Computed values

Compound  Space group  System  Method  Static dielectric constant κ  measured
Y$_{2}$O$_{2}$Se  P$\bar{3}$m1  +2% uniaxial strain along [0001]  PBE  15.7  -
rock salt MgS  -  at 5 GPa  PBE  13.1  MgS (rock salt, Fm-3m) at ambient pressure: static permittivity = 11
Ge$_{2}$SSe$_{3}$  C2  +0.8% uniaxial strain along [001]  r2SCAN  8.9  -
BaHfN2  R3m  -1.2% biaxial strain in the (0001) plane  PBEsol  12.5  -